| crystal | space group | method | volume [A^3/atom] |
|---|---|---|---|
| Ti3Co2NiGeSi2 | Pm | MACE-MPA-0 (machine-learned potential) | 13.3 |
| Na2TaNbO6 | R3m | PBE | 12.7 |
| Ru2CoPtSi8 | P2/m | LDA | 14.2 |
| Ce3ZrO8 | Pm-3m | SevenNet-l3i5 (machine-learned potential) | 13.0 |
| ordered Al0.75In0.25 | Pm-3m | MACE-MPA-0 (machine-learned potential) | 18.8 |
| Ni2PClBr2 | Pmm2 | PBE+D3(BJ) | 20.2 |
| Rb2NaCoF6 | Fm-3m | SevenNet-l3i5 (machine-learned potential) | 15.2 |
| BaAlGe | P-6m2 | MACE-MPA-0 (machine-learned potential) | 28.5 |
| TiVO4 | Cmmm | SevenNet-0 (machine-learned potential) | 10.5 |
| ordered Mg2Si0.75Ge0.25 | Pm-3m | WC | 21.5 |
| MnNi2Al | Fm-3m | PBEsol | 11.7 |
| HfTiZrNbO8 | P2 | SevenNet-l3i5 (machine-learned potential) | 13.6 |